First-principles data

When an Ag dopant on a Ni site (Ag_Ni) (site 5 of 5) in Co₂Pd₇Ni₅ in P3m1, trigonal (doped with 20% silver) is calculated with OFR2, the electronic density of states near the Fermi level (within about 0.4 eV) is 1.254 states/eV per atom, the spin polarisation in the vicinity of the Fermi level is -58.53 %, the total magnetization of the cell is 8.647 Bohr magnetons and the maximum atom-resolved spin moment is 2.061 Bohr magnetons.
We ran WC on A15 Ta₃Au and found that its electronic density of states near the Fermi level (within about 0.4 eV) is 1.125 states/eV per atom.
When Sb substituting for P (next to 3 Mo and 3 Ta) in TaNbMo4P6 in P-6m2 (1 in 18) is calculated with rev-vdW-DF2, the electronic density of states near the Fermi level (within about 0.4 eV) is 0.457 states/eV per atom.
When a Pb dopant on an Ag site (Pb_Ag) in La₄Pt₃Ag in Pmm2, orthorhombic (1 out of 4) is calculated with hybrid DFT (HSE06), the electronic density of states near the Fermi level (within about 0.4 eV) is 0.618 states/eV per atom.
We ran DFT (PBEsol) on MgSc₅N₆ in C2/m, monoclinic and found that its electronic density of states near the Fermi level (within about 0.4 eV) is 0.353 states/eV per atom, its arithmetic mean of the Voigt and Reuss shear moduli is 134.3 GPa, its VRH Young's modulus is 328.3 GPa, its Poisson's ratio νH in the Hill approximation is 0.222, its longitudinal sound velocity vl (polycrystalline) is 9.502 km/s and its polycrystalline transverse sound velocity is 5.680 km/s.
We ran DFT-LDA on a neutral S antisite on the Ni site (S_Ni) in NiAgS₄ in P2/c, monoclinic (cell size N_atoms = 24) and found that its electronic density of states near the Fermi level (within about 0.4 eV) is 0.520 states/eV per atom.
We ran rVV10 on Nb₂CSe₂ in P3̄m1, trigonal and found that its electronic density of states near the Fermi level (within about 0.4 eV) is 0.256 states/eV per atom.
We ran DFT (r2SCAN) on a Zn dopant on a Pd site (Zn_Pd) (site 1 of 5) in NbPd₁₄Ag in P4/mmm, tetragonal (1 out of 28) and found that its electronic density of states near the Fermi level (within about 0.4 eV) is 0.933 states/eV per atom.
We ran DFT (r2SCAN) on Ta substituting for Nb in A15 Nb3Sn in Pm-3n (1 in 24) (remark: doubtful: the cells may differ in a second way, such as a distortion that only some of them made, so their differences needn't come from the stated change) and found that its electronic density of states near the Fermi level (within about 0.4 eV) is 1.073 states/eV per atom.
We ran HSEsol+SOC on Ti₆CuTe₂ in P6̄2m, hexagonal and found that its electronic density of states near the Fermi level (within about 0.4 eV) is 0.457 states/eV per atom.
We ran HISS on a Mn dopant on an Al site (Mn_Al) (next to 6 Al and 6 Co) in Co₂Al₅ in P6₃/mmc, hexagonal (1 out of 20) and found that its electronic density of states near the Fermi level (within about 0.4 eV) is 0.192 states/eV per atom, its spin polarisation in the vicinity of the Fermi level is -0.60 %, its total magnetization of the cell is 6.281 Bohr magnetons and its maximum atom-resolved spin moment is 3.899 Bohr magnetons.
We ran DFT (r2SCAN) on a Nb dopant on a Ti site (Nb_Ti) in HfZrTiNi₄As₄ in Pm, monoclinic (1 out of 4) and found that its electronic density of states near the Fermi level (within about 0.4 eV) is 0.393 states/eV per atom.
When Ta₂WMoP₄ in P6̄m2, hexagonal is calculated with OFR2, the electronic density of states near the Fermi level (within about 0.4 eV) is 0.427 states/eV per atom.
We ran MVS on a Mo dopant on a Ta site (Mo_Ta) in TaAu₅ in Amm2, orthorhombic (1 out of 6) and found that its electronic density of states near the Fermi level (within about 0.4 eV) is 0.496 states/eV per atom.
We ran DFT (r2SCAN) on Nb₂W₃MoC₆ in Pmm2, orthorhombic and found that its electronic density of states near the Fermi level (within about 0.4 eV) is 0.442 states/eV per atom.
When Y₆GaSn₂ in P6̄2m, hexagonal is calculated with DFT (r2SCAN), the electronic density of states near the Fermi level (within about 0.4 eV) is 1.210 states/eV per atom.
When Ru₂PtGa₃ in P4/mmm, tetragonal is calculated with HISS, the electronic density of states near the Fermi level (within about 0.4 eV) is 0.243 states/eV per atom.
We ran DFT-LDA on Zr₂Al₃ in Fdd2, orthorhombic and found that its electronic density of states near the Fermi level (within about 0.4 eV) is 0.607 states/eV per atom.
When a neutral S vacancy (V_S) in Pd₅S₂ in P1̄, triclinic (cell size N_atoms = 28) is calculated with hybrid DFT (HSE06), the electronic density of states near the Fermi level (within about 0.4 eV) is 0.385 states/eV per atom.
When a neutral Sc vacancy (6-fold site) in Sc3BC3 in P4/mmm (28-atom cell) is calculated with DFT (PBEsol), the electronic density of states near the Fermi level (within about 0.4 eV) is 0.249 states/eV per atom.
We ran HSE12 on a neutral Sc self-interstitial (Scᵢ) in MgScZn₃ in P2₁/m, monoclinic (cell size N_atoms = 40) and found that its electronic density of states near the Fermi level (within about 0.4 eV) is 0.341 states/eV per atom.
We ran DFT (r2SCAN) on La2NiPdZn in Cm and found that its electronic density of states near the Fermi level (within about 0.4 eV) is 0.745 states/eV per atom, its arithmetic mean of the Voigt and Reuss shear moduli is 20.34 GPa, its VRH Young's modulus is 56.10 GPa, its energy of mixing ΔE_mix (reference states: La₂Ni₂Zn and La₂Pd₂Zn, both in space group Immm) is 6.457 meV per atom, its Poisson's ratio νH in the Hill approximation is 0.379 and its longitudinal sound velocity vl (polycrystalline) is 3.660 km/s.
We ran DFT (PBEsol) on rock-salt InN in Fm-3m and found that its electronic density of states near the Fermi level (within about 0.4 eV) is 0.167 states/eV per atom.
We ran DFT (PBEsol) on a neutral C self-interstitial (Cᵢ) in Ta₃Nb₂TiC₆ in P1, triclinic (cell size N_atoms = 24) (remark: doubtful: it relaxed to a cell whose proportions differ from the given one's by over 8%) and found that its electronic density of states near the Fermi level (within about 0.4 eV) is 0.315 states/eV per atom.